{"compound": "bare Si(100), with buckled dimers (p(2×2))", "system": "C atom (in C2F3O2; bonded to 2 O and C, and to Si of the surface) of reacted CF3COOH (split into C2F3O2 (on Si) and H (on Si)), coverage 0.85 per nm²", "method": "r²SCAN on r²SCAN+rVV10 geometries", "remark": "other products may be lower", "net Bader charge of the carbon atom in the ground state [e]": 0.60, "Bader charge on C in the core-hole state, including the charge of the hole [e]": -0.17, "ΔN_Bader of the adsorbate (core-hole state minus ground state, overestimates charge transfer)": 0.44}
{"compound": "α-cristobalite SiO2(101) with 4.9 single silanols per nm²", "system": "C atom (in C3H7Cl2Si; bonded to 2 H, C and Si) of the adsorbed product of the step O-H* + Si(nPr)Cl3 → O-Si(nPr)Cl2* + HCl, coverage 0.61 per nm²", "method": "r²SCAN on r²SCAN+rVV10 geometries", "remark": "the product may have lower forms", "net Bader charge of the carbon atom in the ground state [e]": -0.75, "Bader charge on C in the core-hole state, including the charge of the hole [e]": -1.40, "ΔN_Bader of the adsorbate (core-hole state minus ground state, overestimates charge transfer)": 0.08}